gas-phase reaction TeH(NEtMe) → TeH + NEtMe | a collision-limit estimate on r²SCAN-D4//PBE0-D3(BJ) (remark: not checked against measurements; spin-orbit coupling is treated only roughly) | upper-bound log10 k(p→∞) at 200 °C, with k in s⁻¹ 2.3 | upper-bound log10 k(p→∞) at 300 °C, with k in s⁻¹ 5.0 | upper-bound log10 k(p→∞) at 400 °C, with k in s⁻¹ 6.9
RhAl intermetallic (Pm-3m), interstitial Al (Al_i), Al-Al dumbbell on Al's site, oriented about ⟨01-1⟩ | r²SCAN + dilute-defect thermodynamics (remark: not checked against measurements) | effective formation energy at 300 °C in the stoichiometric crystal 7.95 eV | effective defect formation energy E_f,eff from the local Arrhenius slope of concentration at 300 °C, off-stoichiometric with 0.2 at.% excess Al 7.10 eV | effective defect formation energy E_f,eff from the local Arrhenius slope of concentration at 300 °C, off-stoichiometric with 0.2 at.% excess Rh 8.79 eV
the gas-phase dissociative ionization e⁻ + AlCpMe2 → AlCpMe + CH3⁺ + 2 e⁻ | r²SCAN-D4//ωB97X-D3(BJ) (remark: not checked against measurements) | thermochemical threshold at 0 K 13.17 eV
amorphous InGaZnO4, O atom (bonded to 2 In and 1 Ga; 3.80 Å from the defect) at an O vacancy holding two H (charge +2; as one H on metal and a hydroxyl; the missing O was bonded to 3 In; nearest metals In at 2.0 Å, In at 2.1 Å, In at 2.3 Å, Zn at 3.1 Å and In at 3.2 Å) | HSE06 on r²SCAN geometries (remark: such values missed their lab check; a learned potential made the glass) | C_Q (e²qQ/h) of ¹⁷O 5.20 MHz
reaction RhO(EtCp)* → Rh(EtCp)* + O* on Rh(211) | harmonic transition-state theory on r²SCAN+rVV10//rev-vdW-DF2 (remark: the same calculation in rev-vdW-DF2 missed its lab check on barriers; the barrier may be far too high, as the path may not begin at the reactant's lowest pose; the slab's lower magnetic state isn't used) | log₁₀(k_−1/s⁻¹), reverse step, per site with θ = 1 for each reacting adsorbate, T = 300 °C 7.9
glassy Ga2O3, Ga atom (bonded to 5 O; 3.47 Å from the defect) at an O vacancy holding one H (charge +1; as H on metal; the missing O was bonded to 4 Ga; nearest metals Ga at 1.8 Å, Ga at 2.1 Å, Ga at 2.2 Å, Ga at 2.3 Å and Ga at 3.4 Å) | LAK on r²SCAN geometries (remark: such values missed their lab check; a learned potential made the glass) | ⁷¹Ga quadrupolar coupling constant C_Q 9.8 MHz
non-crystalline HfO2 with 6.7 F atoms per square nanometre, ligand transfer F* + SiHCl(CH3)2 → Cl* + SiHF(CH3)2, which hands Cl to a top Hf atom (originally bonded to 5 F and 1 O), 1.19 nm² cell | RPBE//r²SCAN+rVV10 (remark: not checked against measurements; one patch of a glass that a learned potential made; the surface is metastable, as it has a lower form) | ΔE_ads before reaction (negative if bound) 0.15 eV | reaction energy at infinite separation of both reactants and products -0.03 eV | energy of reaction from the isolated reactants to the adsorbed products, without desorption 0.29 eV | ΔE_des of the gaseous product -0.32 eV
aqueous cleavage of the Si-O bond of Si(OSiH3)2(SiH3)-OSiH3 (a cluster model of silicon's native oxide) by OH⁻, 3 further explicit waters, etchant at 1 mol/L, associative path | PBE0-D3(BJ)/SMD//B3LYP-D4 (remark: this method missed its lab check) | Gibbs energy change ΔG for forming the prereaction complex from the separated reactants at 25 °C 41.4 kJ/mol | ΔG_TS1 relative to the sum of the isolated reactants (Si–O bond making, T = 25 °C) 49.9 kJ/mol | Gibbs free energy of the intermediate (adduct) relative to the separated reactants at 25 °C 9.6 kJ/mol | free energy of the second transition state (Si–O bond breaking) relative to the isolated reactants at 25 °C 31.6 kJ/mol | relative free energy of the product complex (PC) at 25 °C, with the sum of the isolated reactants set to zero -11.5 kJ/mol
a 2-atom Ru cluster on β-Si3N4(10-10) with 4.5 NH2 and 4.5 NH per nm², lowest form found, unreacted with the surface | PBEsol (remark: the same calculation in r2SCAN+rVV10 missed its lab check; a lower flat form between the capping groups may have been missed) | formation energy per metal atom (reference: bulk metal) 4.46 eV | Eb/n relative to isolated gas-phase atoms (positive = bound) 3.31 eV
gas-phase reaction MoF4(OH) → MoF4 + OH | a collision-limit estimate on ωB97M(2)//PBE0-D3(BJ) (remark: not checked against measurements) | upper-bound log10 k(p→∞) at 200 °C, with k in s⁻¹ -19.3 | upper-bound log10 k(p→∞) at 300 °C, with k in s⁻¹ -12.8 | upper-bound log10 k(p→∞) at 400 °C, with k in s⁻¹ -8.3
C diffusion along the coincidence interface of Rh(111) with N-terminated TiN(111), matched at 16:13 surface cells, rotated by 13.9°, TiN strained by -0.4% and -0.4% | RPBE (remark: the same calculation in r2SCAN missed its lab check; an idealized interface) | Q ∥ [-101] (incl. any defect formation) 1.13 eV | Q ∥ [1-21] (incl. any defect formation) 1.13 eV | minimum activation energy over directions, referenced to bulk diffusion -0.41 eV | ΔQ + E_seg for the direction of lowest activation energy, with ΔQ = Qgb − Q_bulk -0.58 eV
cobalt silicide (CoSi2) (Fm-3m), randomly located silicon vacancy defects (V_Si), 5.8 per 100 lattice sites, or 9% of the Si sites, atoms at rest, averaged over directions | LDA + Kubo-Greenwood on PBEsol geometries (remark: not checked against measurements) | residual resistivity ρ0 109 uOhm cm | specific residual resistivity of the defects ρ0/c 19 μΩ cm per % of sites
clean (0001) facet of Ru, reaction [C2H3O2]* + RuCpEt(CO)2 → [C2H3O2]Ru(C5H5)Et(CO)* + CO (RuCpEt(CO)2 = dicarbonyl(cyclopentadienyl)(ethyl)ruthenium) at a full inhibitor layer of acetic acid (bound by AcOH → C2H3O2* + ½ H2; 7.6 per nm²), less one molecule per cell,, 1.57 nm² cell | optB88-vdW//r²SCAN+rVV10 (remark: not checked against measurements; from a constrained structure, not a true saddle) | ETS − E(separated reactants) 2.21 eV | activation energy from the adsorbed state 2.85 eV
4H-SiC (P63mc), Fe incorporated on the Si sublattice (FeSi), on the 2b site with 4 C neighbours at a mean 1.89 Å | r²SCAN with HSE06 band edges (remark: this method missed its lab check on levels) | zero-phonon line for electron capture in charge state +1 2.23 eV | structural relaxation energy after a defect of charge +1 captures an electron 0.23 eV | mean phonon energy of the q → q − 1 electron-capture transition with q = +1 84 meV | Huang–Rhys factor (lower bound) for electron capture in the +1 charge state 2.8 | classical electron capture barrier ΔEb (initial charge +1) 4.30 eV | spectral width of the emission at T = 300 K (e⁻ capture, initial q = +1) 0.34 eV
CaF2 (Fm-3m), vacancy of Ca next to a vacancy of F, charge -1, atom: F with 3 Ca at 2.24 to 2.25 Å, 2.6 Å from the defect | PBEsol ΔSCF on r²SCAN geometries (remark: such values missed their lab check, which had only other elements) | EB(F 1s) − EB(F 1s, perfect crystal) -1.20 eV
pristine monoclinic ZrO2(-111), N atom (bonded to 2 C and Hf, and to Zr of the surface; one of 2 alike) of intact adsorbed HfCp(NMe2)3, coverage 0.75 per nm² | r²SCAN ΔSCF on r²SCAN+rVV10 geometries (remark: not checked against measurements) | BE(N 1s) − BE(N 1s of N bound to 2 C and one Hf in gas-phase HfCp(NMe2)3) -0.15 eV | initial-state N 1s CLS (ref.: N bonded to 2 C and Hf in gas-phase HfCp(NMe2)3) 0.96 eV | core-hole screening contribution to the N 1s BE shift (referenced to N with 2 C and one Hf as bonded neighbors in HfCp(NMe2)3 vapor) -1.11 eV
gas-phase ligand exchange between MoCl5 and BH3 to form MoHCl4 and BH2Cl | PBE0-D3(BJ)//ωB97X-D3(BJ) (remark: not checked against measurements) | transition-state enthalpy at 298 K (relative to the separated reactants, doublet path, step 2 of 2) -47.6 kJ/mol
e + HfF4(PH3) → F + HfF3(PH3)+ + 2e (dissociative ionization, gas phase) | r²SCAN-D4//ωB97X-D3(BJ) (remark: not checked against measurements) | thermochemical threshold at 0 K 13.03 eV
gaseous TiCl3(NC4H8), name: trichloro(pyrrolidino)titanium | ωB97M-V//ωB97X-D3(BJ) (remark: the ion is at best metastable) | cation energy change on optimisation from the neutral molecule's geometry -0.61 eV
clean (001) surface of germanium with 2×1 periodicity, neutral Ga atom on Ge's site, 1.28 nm² cell | r²SCAN+rVV10 | average Ga–host bond length for Ga in the sixth atomic layer 2.43 Å | mean length of the Ga atom's bonds to the host (in the ninth atomic layer) 2.42 Å
*SiBrCH3 → *CH3 + *SiBr on the Si-terminated (10-12) facet of NbSi2 | harmonic transition-state theory on RPBE//rev-vdW-DF2 | log10(k1/s⁻¹), forward step, T = 200 °C 0.7 | log10(k1/s⁻¹), forward step, T = 300 °C 2.7 | log10(k1/s⁻¹), forward step, T = 400 °C 4.2 | log₁₀(k_−1/s⁻¹), reverse step, per site with θ = 1 for each reacting adsorbate, T = 300 °C -0.5
N,N'-dimethylacetamidine adsorbed on α-cristobalite SiO2(101) with 4.9 single silanols per nm², coverage 0.61 per nm², intact | rev-vdW-DF2//r²SCAN+rVV10 (remark: the same calculation in r2SCAN+rVV10 missed its lab check; at best metastable, as a reacted form is lower in r2SCAN+rVV10) | ΔE_ads (negative means binding) -1.19 eV
SiCl4 adsorbed at a fluorinated α-Al2O3(1-102) surface carrying 8.2 singly coordinated and 8.2 bridging F atoms per nm², coverage 0.82 per nm², reacted: split into SiCl3 (on F) and Cl (on Al), 1 Si-Cl bond opened | HSE06-D3//r²SCAN+rVV10 (remark: not checked against measurements; the surface is metastable, as it has a lower form; other products may be lower) | adsorption energy with surface reaction, referenced to the gas-phase molecule (exothermic negative) -1.96 eV
gas-phase dissociative ionization e⁻ + SiH2(PMe3) → SiH(PMe3)⁺ + H + 2 e⁻ | r²SCAN-D4//ωB97X-D3(BJ) (remark: not checked against measurements) | thermochemical threshold at 0 K 9.56 eV
the aqueous equilibrium [Ni(H2O)6]²⁺ + C3H4N2 ⇌ [Ni(C3H4N2)(H2O)5]²⁺ + H2O, ligand, in any protonation state: imidazole | r²SCAN-D4/SMD//B3LYP-D4 with no outer waters (remark: the same calculation in ωB97M-V/SMD missed its lab check; the method's mean absolute error on like measurements is 8.8 log units) | log₁₀ K_bind (25 °C) 5.8
the gas-phase dissociation IrCl → Ir + Cl | ωB97M-V//ωB97X-D3(BJ) (remark: not checked against measurements) | energy required to break the bond at T = 0 K 3.61 eV
metal–ferroelectric–metal stack (P4mm KNbO3 (001) film, TiC (001) electrodes, short-circuited), 17 cation planes thick, ending in KO, rock-salt TiC strained to fit the film, abrupt single-domain model, planes counted from the interface that the polarization points away from | r²SCAN+rVV10 (remark: not checked against measurements; the electrode is strained by up to 8.1%) | avg. cation Bader charge, cation plane no. 7 0.83 e | avg. cation Bader charge, cation plane no. 8 2.87 e | avg. cation Bader charge, cation plane no. 9 0.83 e | avg. cation Bader charge, cation plane no. 10 2.87 e | avg. cation Bader charge, cation plane no. 11 0.83 e | avg. cation Bader charge, cation plane no. 12 2.86 e
reaction cyclo[CH2CH2CHCHCH]* → CpH* + H* on Mo/N-terminated β-Mo2N(001) | optB88-vdW//rev-vdW-DF2 (remark: the same calculation in rev-vdW-DF2 missed its lab check) | activation energy from the adsorbed reactant 0.39 eV
aqueous equilibrium [TiF6]²⁻ + F⁻ ⇌ [TiF7]³⁻ | ωB97M-V/C-PCM//B3LYP-D4 with no outer waters (remark: the same calculation in ωB97M-V/SMD missed its lab check) | log₁₀ K_bind (25 °C) -19.1
Sn-O bond breaking by H2O in the water-solvated Sn(OH)2F-OSn(OH)3 cluster model of SnO2, 3 further explicit waters, in pure water, hydrolysis | ωB97M-V/C-PCM//B3LYP-D4 (remark: this method missed its lab check; includes the metal's uptake of water; the metal may hold too few waters; forms with a further bridge, which can be much lower, were left out) | Gibbs energy change ΔG for forming the prereaction complex from the separated reactants at 25 °C -117.6 kJ/mol | transition-state Gibbs energy with respect to the separated reactants (Sn–O scission, 25 °C) -78.8 kJ/mol | relative free energy of the product complex (PC) at 25 °C, with the sum of the isolated reactants set to zero -81.4 kJ/mol
magnesium oxide (MgO) (Fm-3m), complex formed by a Mg vacancy and an O vacancy (VMg–VO), charge -2, atom: Mg with 5 O at 2.13 Å, 2.1 Å from the defect | r²SCAN ΔSCF (remark: such values missed their lab check, which had only other elements; the frozen core may make Mg's shifts 10 to 20% too large) | EB(Mg 2p) − EB(Mg 2p, perfect crystal) -1.29 eV | initial-state component of the magnesium 2p XPS chemical shift, referenced to the defect-free host -0.84 eV | screening contribution to the Mg 2p binding-energy shift with respect to the pristine crystal -0.45 eV
one Mo atom on free-standing intact monolayer h-BN under 4% biaxial tension, where it lands | r²SCAN+rVV10 (remark: this method missed its lab check) | out-of-plane distance from the centre plane of the sheet 2.88 Å